First-principles data

Zn3PrBi2 in P-3m1, +3.6% biaxial strain parallel to (0001), zero out-of-plane strain
functional: SOGGA
magnetic moment: 0.42 Bohr magnetons per atom